First-principles data

NbCo2Ni (space group R-3m) by SevenNet-l3i5 (machine-learned potential) -> bulk modulus 208 GPa
AgLaO2 (space group R-3m, No. 166) by HSE06 -> bulk modulus 98 GPa
YBi3O4Se2 (space group Amm2, No. 38) by PBEsol -> bulk modulus 85 GPa
KPbBr3 (space group Cmcm, No. 63) by PBEsol -> bulk modulus 19 GPa